Crystal, System, Method, Remark, Binding energy (positive if bound) relative to 2 separate atoms of interstitial H 8.3 Å into the Si0.75Ge0.25 (Fermi level at the VBM of Si0.75Ge0.25) [eV], Binding energy (positive if bound) relative to 2 separate atoms of interstitial H 8.3 Å into the Si0.75Ge0.25 (Fermi level at mid-gap of Si0.75Ge0.25) [eV], Binding energy (positive if bound) relative to 2 separate atoms of interstitial H 8.3 Å into the Si0.75Ge0.25 (Fermi level at the CBM of Si0.75Ge0.25) [eV]
2 H at a regular Si–Si bond near the interface of SiO2 on Si0.75Ge0.25(001) held at the Si lattice constant by strain, "located in Si0.75Ge0.25, interface 1 at a distance of 1.5 Å", HSE06, one site in one model; includes a wider rearrangement of the stack; its depth differs with its charge; not checked against measurements, 1.58, 2.49, 1.57